Simulation summary

Sc on the Al site at the Σ11 (113)[1-10] symmetric tilt grain boundary in L1_2 Al3Sc, in place of an aluminum atom 2.6 Å from the boundary plane, one antisite atom per 1.11 nm² by r2SCAN meta-GGA (remark: not checked against measurements) → bulk-to-segregation-site energy difference for the solute, substitutional in bulk Al3Sc as reference (negative = exothermic segregation) -0.39 eV